First-principles data

Co2AgCu (R-3m), spins parallel by WC -> density of states within about 0.4 eV of the Fermi level 1.049 states/eV per atom, spin polarisation near the Fermi level -71.07 %, largest spin moment on one atom 1.736 μB